Calculated properties

With PBEsol, we obtain for Mn2Pt2Ni5 (C2/m) a mean distance from the Mn site to its 12 nearest neighbours of 2.563 Å.
With PBEsol, we obtain for Mn4Co2PdNi (No. 38) (remark: doubtful: the cells may differ in a second way, such as a distortion that only some of them made, so their differences needn't come from the stated change) a mean distance from the Mn site to its 12 nearest neighbours of 2.637 Å.